DFT results

Pd4Au4Ge [I4/mmm] by GAM -> lowest q = 0 optical phonon frequency ν_opt (minus sign if imaginary) 80.89 cm⁻¹
Sc2PBi [P63/mmc], at 0.5 GPa by DFT (PBEsol) -> lowest q = 0 optical phonon frequency ν_opt (minus sign if imaginary) 52.17 cm⁻¹
strontium oxide (SrO2) [Immm] by vdW-DF2 -> lowest q = 0 optical phonon frequency ν_opt (minus sign if imaginary) 180.1 cm⁻¹
IrNi2MgB [P4/mmm] by PET-OMat-S (machine-learned potential) -> lowest q = 0 optical phonon frequency ν_opt (minus sign if imaginary) 95.46 cm⁻¹
intermetallic Hf2IrPd [I4/mmm] by PET-OMat-S (machine-learned potential) -> lowest q = 0 optical phonon frequency ν_opt (minus sign if imaginary) 17.87 cm⁻¹
orthorhombic ZnAs, at p = 16 GPa by DFT (PBEsol) -> lowest q = 0 optical phonon frequency ν_opt (minus sign if imaginary) 35.69 cm⁻¹
Cu3SbS4 [P-43m] by r2SCAN meta-GGA -> lowest q = 0 optical phonon frequency ν_opt (minus sign if imaginary) 75.35 cm⁻¹
La2PdNiSb2 [P-6m2] by PET-OMat-S (machine-learned potential) -> lowest q = 0 optical phonon frequency ν_opt (minus sign if imaginary) -38.97 cm⁻¹
CrB-type YGe [Cmcm], +2.4% [010]/[100] shear strain by SevenNet-0 (machine-learned potential) -> lowest q = 0 optical phonon frequency ν_opt (minus sign if imaginary) 72.46 cm⁻¹
Ga4AsBi3 [I-42m], on the lattice of Ga4AsSb3 by HSE06 hybrid DFT -> lowest q = 0 optical phonon frequency ν_opt (minus sign if imaginary) 34.40 cm⁻¹
CaGa2B2O7 [R32] by DFT (PBEsol) -> lowest q = 0 optical phonon frequency ν_opt (minus sign if imaginary) -68.05 cm⁻¹, one-third of the trace of the high-frequency dielectric tensor 2.747, directionally averaged long-wavelength refractive index 1.657, extraordinary minus ordinary refractive index -0.049
B3 AlSb, ε_biax = +1.5% in the (110) plane by r2SCAN meta-GGA -> lowest q = 0 optical phonon frequency ν_opt (minus sign if imaginary) 302.9 cm⁻¹, one-third of the trace of the high-frequency dielectric tensor 10.38, directionally averaged long-wavelength refractive index 3.221; vs measured: unstrained AlSb (cubic, F-43m): electronic permittivity 10; unstrained AlSb (zincblende, F-43m): refractive index 3.4 (at 785 nm)
Al3P2As [P3m1] by DFT (PBEsol) -> lowest q = 0 optical phonon frequency ν_opt (minus sign if imaginary) 75.22 cm⁻¹, one-third of the trace of the high-frequency dielectric tensor 8.675, directionally averaged long-wavelength refractive index 2.945, extraordinary minus ordinary refractive index -0.003
VNbC2 [I41/amd] by PET-OMat-S (machine-learned potential) -> lowest q = 0 optical phonon frequency ν_opt (minus sign if imaginary) 155.6 cm⁻¹
calcium palladium arsenide (Ca2Pd3As) [R-3m] by HSE06 hybrid DFT -> lowest q = 0 optical phonon frequency ν_opt (minus sign if imaginary) 69.90 cm⁻¹
titanium zinc silicide (TiZn2Si) [P4/mmm] by DFT-LDA -> lowest q = 0 optical phonon frequency ν_opt (minus sign if imaginary) 159.0 cm⁻¹
Ag2CdGeSeTe3 [Cm], uniaxial strain ε = +1% along [100] by MACE-MPA-0 (machine-learned potential) -> lowest q = 0 optical phonon frequency ν_opt (minus sign if imaginary) 31.70 cm⁻¹
CsLiSeO4 [F-43m] by DFT (PBEsol) -> lowest q = 0 optical phonon frequency ν_opt (minus sign if imaginary) -83.95 cm⁻¹, one-third of the trace of the high-frequency dielectric tensor 2.441, directionally averaged long-wavelength refractive index 1.562, extraordinary minus ordinary refractive index 0.000
beryllium telluride (BeTe) [P4_2/mnm], uniaxial strain ε = +2% along [110] by r²SCAN+D4 -> lowest q = 0 optical phonon frequency ν_opt (minus sign if imaginary) 24.54 cm⁻¹, one-third of the trace of the high-frequency dielectric tensor 6.545, directionally averaged long-wavelength refractive index 2.558; vs measured: unstrained BeTe (F-43m): refractive index 2.65 (at 589 nm); unstrained BeTe (zinc blende, F-43m): electronic permittivity 7 (298 K, infrared reflection)
barium cadmium antimonide (BaCd2Sb) [P4mm] by PET-OMat-S (machine-learned potential) -> lowest q = 0 optical phonon frequency ν_opt (minus sign if imaginary) 29.26 cm⁻¹
vanadium niobium molybdenum phosphide (VNbMoP3) [R3] by PET-MAD-S 1.6 (machine-learned potential) -> lowest q = 0 optical phonon frequency ν_opt (minus sign if imaginary) 200.8 cm⁻¹
Z-phase NbCrN, uniaxial strain ε = -2% along [001] by HSE06 hybrid DFT -> lowest q = 0 optical phonon frequency ν_opt (minus sign if imaginary) 147.1 cm⁻¹
intermetallic AgCu3In2 [P3m1] by PET-OMat-S (machine-learned potential) -> lowest q = 0 optical phonon frequency ν_opt (minus sign if imaginary) 41.65 cm⁻¹
cesium iridium telluride (CsIrTe2) [P-3m1] by HSE06 hybrid DFT -> lowest q = 0 optical phonon frequency ν_opt (minus sign if imaginary) 49.56 cm⁻¹